Computed values

ordered Ta0.5Nb0.5N [P-6], -1.5% uniaxial strain along [0001] | DFT-PBE | average lateral strain 0.313 %
Ti [Im-3m] | MS2 | N(E) within ~0.2 eV of EF 2.151 states/eV per atom | average vF 3.107 10⁵ m/s